First-principles data

germanium(IV) nitride [I-43d], +1.5% biaxial strain in the (111) plane, other dimensions held by PBE0@PBE => theoretical minimum vertical band gap 3.681 eV
FeZnTe2 [P-4m2], +3.6% uniaxial strain along [110] by DFT-PBE => theoretical electronic band gap 0.00 eV